First-principles data

| Compound | Symmetry | Functional | Result |
|---|---|---|---|
| BaPdSb | P6_3/mmc | PET-OMat-S (machine-learned potential) | G_VRH 17.56 GPa; E_Hill 47.14 GPa; C11 88.83 GPa; C12 61.67 GPa; C13 27.26 GPa; C33 61.19 GPa |
| Y8Fe | P-62m | PBEsol | density ρ 5.067 g/cm³; ⟨d_NN⟩ 3.081 Å; lattice parameter a 8.926 Å; c-axis length 3.644 Å; average of the 6 shortest interatomic distances from the Fe site 2.777 Å |